Calculated properties

TmS (thulium monosulfide) (Fm-3m) / r2SCAN+U / E(trivalent) − E(divalent) -0.18 eV per ion / volume contraction on going from the divalent to the trivalent state 13.9 %